{"compound": "tetragonal Ca2TeSe", "space_group": "P4mm, No. 99", "system": "P4mm ordering, 33% unlike pairs", "method": "LDA (VWN)", "remark": "doubtful: it includes the strain energy of another functional's geometry", "energy relative to the P4/nmm ordering [meV atom⁻¹]": 5.122}
{"compound": "tetragonal PdAu", "space_group": "I4/mmm, No. 139", "method": "SCAN", "remark": "doubtful: it includes the strain energy of another functional's geometry", "energy relative to the P4/nmm ordering [meV atom⁻¹]": -23.08}
{"compound": "Nb2CN", "space_group": "P4/mmm", "method": "PW91", "remark": "doubtful: it includes the strain energy of another functional's geometry", "energy relative to the P4/nmm ordering [meV atom⁻¹]": 0.408}
{"compound": "orthorhombic SnGeO2", "space_group": "Imma, No. 74", "method": "DFT-HSE06", "remark": "doubtful: it includes the strain energy of another functional's geometry", "energy relative to the P4/nmm ordering [meV atom⁻¹]": -10.43}
{"compound": "tetragonal HfCoNiSi2", "space_group": "I-4m2, No. 119", "method": "MACE-MPA-0 (machine-learned potential)", "energy relative to the P4/nmm ordering [meV atom⁻¹]": 11.88}
{"compound": "tetragonal BaSrHfZrO6", "space_group": "P4_2/mmc, No. 131", "method": "DFT (LDA)", "remark": "doubtful: it includes the strain energy of another functional's geometry", "energy relative to the P4/nmm ordering [meV atom⁻¹]": 1.962}